{"formula": "Mg2WMo5S8", "sg": "P1", "xc": "hybrid DFT (HSE06)", "computed band-gap energy [eV]": 1.89}
{"formula": "W3Mo3Te8", "sg": "R3", "xc": "DFT (r2SCAN)", "shear modulus μ [GPa]": 15, "Young's modulus E [GPa]": 40}
{"formula": "Mg3Pd2", "sg": "P4/mbm", "xc": "DFT (r2SCAN)", "magnetic moment per atom [μB/atom]": 0.00}
{"formula": "Rb17Na6InAl8F48", "sg": "Fm-3m", "xc": "DFT (r2SCAN)", "computed band-gap energy [eV]": 4.27}
{"formula": "LaCu3SeS2", "sg": "Pnma", "xc": "HSE06+D3", "formation energy from the elements [eV atom⁻¹]": -1.05}
{"formula": "LaZrTaO6", "sg": "Pna2_1", "xc": "evGW0", "computed band-gap energy [eV]": 6.47}
{"formula": "AlNbReO6", "sg": "Cmmm", "xc": "DFT (r2SCAN)", "computed smallest direct band-gap energy Eg,dir [eV]": 0.76}
{"formula": "Tl2TiF6", "sg": "P-3m1", "xc": "DFT (r2SCAN)", "shear modulus μ [GPa]": 11, "Young's modulus E [GPa]": 30}
{"formula": "MgBeAl2Si2N6", "sg": "Cm", "xc": "DFT (r2SCAN)", "calculated density [g/cm3]": 3.23, "E_hull (compound itself excluded from the hull) [meV per atom]": 34, "cohesive energy (E_coh) [eV atom⁻¹]": 5.66}
{"formula": "RbLiZnS2", "sg": "I-4m2", "case": "phosphorus-on-sulfur substitution", "xc": "the study of a defect (r²SCAN+rVV10, against HSE06's band edges)", "E_f(defect) at EF = (EV + EC)/2 for the most favorable chemical potentials [eV]": 1.02}
{"formula": "Na2Zn11S12", "sg": "P-4m2", "case": "gap: HSE06, wavelength: 589, thickness: 500", "xc": "r²SCAN+rVV10 with independent particles and HSE06's gap", "spread of the absorption onset energy E_onset between polarisations [eV]": 0.07, "α at λ = 589 nm [per μm]": 0.00, "photovoltaic efficiency limit for an absorber thickness of 500 nm [%]": 2.0, "ε∞ (IPA)": 5.11, "Abbe number (νd)": 19.4}
{"formula": "tungstic oxide", "sg": "P2_12_12_1", "case": "(021) surface plane, on: cation", "xc": "r²SCAN+U", "E_ads (H2O, metal/metalloid ion site) [eV]": -1.52, "E_ads (NH3, metal/metalloid ion site) [eV]": -1.72, "relative energy of adsorption ΔEad(H2O) − ΔEad(NH3) at a surface metal or metalloid ion [eV]": 0.20}
{"formula": "BiAlCl4", "sg": "R3", "xc": "hybrid DFT (HSE06)", "computed band-gap energy [eV]": 2.61}
{"formula": "LiCa4GaAs2Te3", "sg": "P2/m", "xc": "r²SCAN+rVV10", "computed band-gap energy [eV]": 0.64}
{"formula": "Sr2BiAlO6", "sg": "P2_1/c", "case": "(110) surface plane, against: water", "xc": "band alignment in G0W0 (on r²SCAN's bands)", "remark": "from the mean of two faces 1.9 eV apart; about 1.7 eV more on a face of like energy; a learned potential puts a cut that couldn't be used 0.31 J/m² lower", "E_vac − E_VBM at the G0W0 level [eV]": 6.45, "E_vac − E_CBM (G_0W_0) [eV]": 3.50, "hole driving force for water oxidation (G0W0, pH 7) [eV]": 1.19}
{"formula": "Ni5OF8", "sg": "C2/m", "xc": "r²SCAN+U", "calculated density [g/cm3]": 4.87, "E_hull (compound itself excluded from the hull) [meV per atom]": 50}
{"formula": "TiMoTe", "sg": "I4/mmm", "xc": "DFT (r2SCAN)", "calculated density [g/cm3]": 7.66, "E_hull (compound itself excluded from the hull) [meV per atom]": 312, "cohesive energy (E_coh) [eV atom⁻¹]": 4.44, "Fermi-level density of states [per eV per atom]": 0.60}
{"formula": "YAl12", "sg": "P6_3/m", "case": "(0001) surface plane", "xc": "RPBE", "RPBE ΔE_ads(*N) [eV]": -1.12}
{"formula": "calcium scandium oxide", "sg": "Fd-3m", "case": "(100) surface plane", "xc": "DFT (PBEsol)", "remark": "may be polar", "E_surf [J m⁻²]": 1.65}
{"formula": "Y8AuIn7O24", "sg": "P-1", "xc": "r²SCANh", "magnetic moment per atom [μB/atom]": 0.00}
{"formula": "CsRh4Al2Si2", "sg": "P4/mmm", "xc": "DFT (r2SCAN)", "shear modulus μ [GPa]": 47, "Young's modulus E [GPa]": 114}
{"formula": "LiCuGa2O4", "sg": "Pc", "xc": "hybrid DFT (HSE06)", "computed band-gap energy [eV]": 1.62}
{"formula": "Sr2BeSi", "sg": "P6_3/mmc", "xc": "r²SCAN+rVV10", "formation energy from the elements [eV atom⁻¹]": -0.28}
{"formula": "NdAuS2", "sg": "R-3m", "xc": "r²SCAN+rVV10", "formation energy from the elements [eV atom⁻¹]": -1.39}